First-principles data

## Zn2SSe (P-4m2, tetragonal)
PBEsol results
energy difference ΔE with respect to the Cm phase: -3.88 meV atom⁻¹

## RuAgF6 (R-3, rhombohedral), -1.2% uniaxial strain along [0001]
HSE06 results
remark: doubtful: the cell may not be fully relaxed
average lateral strain: 1.036 %

## Mn4Fe3Ni (P-4m2, tetragonal)
SevenNet-l3i5 (machine-learned potential) results
bulk modulus B: 263 GPa

## Zr6FeSb2 (P-62m)
HISS results
theoretical VBM–CBM gap: 0.00 eV

## AuIn2 (Pnma, orthorhombic), +2% biaxial strain in the (010) plane, other dimensions held
r²SCAN results
DOS near EF (about ±0.4 eV): 0.391 states/eV per atom
E(ε) − E(0): 7.728 meV atom⁻¹
average in-plane stress (tensile positive): 2.613 GPa

## Pd3In (Pm-3m, cubic)
MS2 results
DOS near EF (about ±0.2 eV): 0.813 states/eV per atom
mean Fermi velocity ⟨vF⟩: 3.656 10⁵ m/s

## WSn2S3Te2Se (Cm, monoclinic)
r2SCAN+rVV10 results
remark: doubtful: it includes the strain energy of another functional's geometry
enthalpy of formation: -0.30 eV atom⁻¹

## Pb5Se4Te (R3m, rhombohedral)
GW (G₀W₀@r2SCAN) results
theoretical VBM–CBM gap: 1.53 eV

## Ca4LiSn2 (R-3m)
PET-OMat-S (machine-learned potential) results
lowest Γ-point phonon frequency excluding acoustic modes (imaginary reported as negative): 67.06 cm⁻¹

## Zr3TiNb2Ge4 (Amm2, orthorhombic), +2.25% shear strain between [001] and [010]
r2SCAN+SOC results
DOS near EF (about ±0.2 eV): 0.446 states/eV per atom

## NaZr3O6 (Cm, monoclinic)
r²SCAN results
atomic volume: 12.9 Å³/atom

## BaSn2Te3 (P-3m1), P3m1 order with 33% unlike pairs
HSE06 results
ΔE relative to the P-3m1 ordered structure (33% unlike pairs): -1.744 meV atom⁻¹